Crystal  Case  Method  Remark  Result
gas-phase reaction Ti(NEt2)4 + H2O → Ti(NEt2)3(OH) + HNEt2  -  PBE0-D3(BJ)  not checked against measurements; the barrier from the reactants' complex may be much higher  ΔH‡ (298 K), one step, relative to separated reactants 0.2 kJ mol⁻¹; activation entropy at 298 K and 1 bar for a single step, relative to separated reactants -193 J/(mol K)
homogeneous gas-phase silylation step BCl3 + SiH2Cl2 → BCl2SiHCl2 + HCl  -  ωB97M-V//ωB97X-D3(BJ)  not checked against measurements  enthalpy of activation at 298 K (singlet pathway, from separated reactants) 187.7 kJ mol⁻¹
the gas-phase oxidative addition MoCl4 + NH3 → MoH(NH2)Cl4  -  PBE0-D3(BJ)//ωB97X-D3(BJ)  the same calculation in ωB97M-V missed its lab check on activation energies  Δ‡H at 298 K (triplet PES, referenced to separated reactants) 246.0 kJ mol⁻¹
the gas-phase reaction SeH(NH2) → Se + NH3  -  CCSD(T)//PBE0-D3(BJ)  not checked against measurements; the products need a change of spin  enthalpy of activation, ΔH‡, at T = 298 K for one step 153.8 kJ mol⁻¹
gas-phase reaction Al(CH3CH(CH2)CH3)2(CH2CHCH2) → AlH(CH3CH(CH2)CH3)(CH2CHCH2) + CH3C(CH2)CH3  -  ωB97M(2)//PBE0-D3(BJ)  the same calculation in ωB97M-V missed its lab check on main-group barriers; a bond opens before this saddle, over an unknown barrier  ΔH‡ at 298 K for one step 113.1 kJ mol⁻¹
the gas-phase reaction Sn(nBu)Cl3 → SnHCl3 + C4H8  C4H8: 1-butene  CCSD(T)//PBE0-D3(BJ)  not checked against measurements  enthalpy of activation, ΔH‡, at T = 298 K for one step 289.2 kJ mol⁻¹
gas-phase reaction Ru(dmpd)2 → Ru(CH3C(CH2)CHC(CH2)CH2) + Hdmpd  Hdmpd: 2,4-dimethyl-1,3-pentadiene, dmpd: 2,4-dimethylpentadienyl  PBE0-D3(BJ)  the same calculation in ωB97M-V missed its lab check on main-group barriers; the saddle lies below the separated products  ΔH‡ at 298 K for one step 249.7 kJ mol⁻¹; activation entropy ΔS‡ at 298 K, 1 bar, one step -5 J/(mol K)
gas-phase abstraction reaction of SiBr4 with CH3 to give SiBr3 and CH3Br  -  PW6B95-D3(BJ)//ωB97X-D3(BJ)  the same calculation in ωB97M-V missed its lab check on activation energies  enthalpy of activation at 298 K (doublet pathway, from separated reactants) 68.1 kJ mol⁻¹
gas-phase reaction Si2H6 + H2O → SiH2(SiH3)(OH) + H2  -  ωB97M-V//PBE0-D3(BJ) in PySCF  not checked against measurements; the barrier from the reactants' complex may be much higher  ΔH‡ (298 K), one step, relative to separated reactants 149.6 kJ mol⁻¹
gas-phase reaction IrCp(CO)2 + NH3 → Ir(NH2)(CO)2 + CpH  -  CCSD(T)//PBE0-D3(BJ)  not checked against measurements; the saddle lies below the separated products; the barrier from the reactants' complex may be much higher  ΔH‡ (298 K), one step, relative to separated reactants 119.5 kJ mol⁻¹
the gas-phase silylation MoBr4 + SiH4 → Mo(SiH3)Br3 + HBr  -  PBE0-D3(BJ)//ωB97X-D3(BJ)  not checked against measurements  Δ‡H at 298 K (triplet PES, referenced to separated reactants) 104.7 kJ mol⁻¹
gas-phase reaction BCl2(O2CH) → BHCl2 + CO2  -  PBE0-D3(BJ)  not checked against measurements  enthalpy of activation, ΔH‡, at T = 298 K for one step 153.8 kJ mol⁻¹; ΔS^‡ for one step at 298 K, 1 bar -18 J/(mol K)
gas-phase reaction InMe2(NiPr2) → InMe2(NHiPr) + propene  -  ωB97M(2)//PBE0-D3(BJ)  not checked against measurements  enthalpy of activation, ΔH‡, at T = 298 K for one step 273.4 kJ mol⁻¹
gas-phase reaction Si(nBu)Cl3 → SiHCl3 + C4H8  C4H8: 1-butene  CCSD(T)//PBE0-D3(BJ)  not checked against measurements  enthalpy of activation, ΔH‡, at T = 298 K for one step 323.3 kJ mol⁻¹
the gas-phase silylation Co(tmeda)Cl2 + Si2H6 → Co(tmeda)(SiH3)Cl + SiH3Cl  tmeda: tetramethylethylenediamine  ωB97M-V//ωB97X-D3(BJ)  not checked against measurements  Δ‡H at 298 K (quartet path, vs. separated reactants) 125.0 kJ mol⁻¹
the gas-phase oxidative addition MoCp2 + H2O → MoHCp2(OH)  -  ωB97M-V//ωB97X-D3(BJ)  this method missed its lab check on activation energies  Δ‡H at 298 K (triplet PES, referenced to separated reactants) 153.4 kJ mol⁻¹
gas-phase reaction Hf(nPr)Cl3 → HfHCl3 + propene  -  CCSD(T)//PBE0-D3(BJ)  not checked against measurements; the saddle lies below the separated products  enthalpy of activation, ΔH‡, at T = 298 K for one step 116.9 kJ mol⁻¹
gas-phase reaction TiF4 + H2S → TiF3(SH) + HF  -  PBE0-D3(BJ)  not checked against measurements; the saddle lies below the separated products; the barrier from the reactants' complex may be much higher  ΔH‡ (298 K), one step, relative to separated reactants 70.3 kJ mol⁻¹; activation entropy at 298 K and 1 bar for a single step, relative to separated reactants -132 J/(mol K)
the gas-phase abstraction Cu(iPr-amd) + Cl → Cu(CH3CH(CH3)NC(CH3)NC(CH3)CH3) + HCl  iPr-amd: N,N'-diisopropylacetamidinate  PW6B95-D3(BJ)//ωB97X-D3(BJ)  the same calculation in ωB97M-V missed its lab check on activation energies; the saddle lies below the separated products  enthalpy of activation at 298 K (doublet pathway, from separated reactants) -141.8 kJ mol⁻¹
the gas-phase reaction Sc(dmap)3 + H2O → Sc(OH)(dmap)2 + Hdmap  dmap: 1-dimethylamino-2-propoxo  r2SCAN-D4//PBE0-D3(BJ)  not checked against measurements; the saddle lies below the separated products; the reactants first form a complex; the barrier from the reactants' complex may be much higher  ΔH‡ (298 K), one step, relative to separated reactants -25.9 kJ mol⁻¹
gas-phase reaction Co(MeCp)(cod) + H2 → CoH(cod) + MeCpH  cod: 1,5-cyclooctadiene  r2SCAN-D4//PBE0-D3(BJ)  not checked against measurements; the saddle lies below the separated products; the products need a change of spin; oxidative addition wasn't searched  ΔH‡ (298 K), one step, relative to separated reactants 209.4 kJ mol⁻¹
the gas-phase reaction AlCl2(NHEt) → AlCl2(NH2) + C2H4  -  PBE0-D3(BJ)  not checked against measurements  enthalpy of activation, ΔH‡, at T = 298 K for one step 307.9 kJ mol⁻¹; ΔS^‡ for one step at 298 K, 1 bar 5 J/(mol K)
gas-phase reaction HfH4 + NH3 → HfH3(NH2) + H2  -  CCSD(T)//PBE0-D3(BJ)  not checked against measurements; the reactants first form a complex; the barrier from the reactants' complex may be much higher  ΔH‡ (298 K), one step, relative to separated reactants -21.6 kJ mol⁻¹
gas-phase reaction BMe2(tBu) → BHMe2 + Me2C=CH2  -  r2SCAN-D4//PBE0-D3(BJ)  the same calculation in ωB97M-V missed its lab check  enthalpy of activation, ΔH‡, at T = 298 K for one step 123.8 kJ mol⁻¹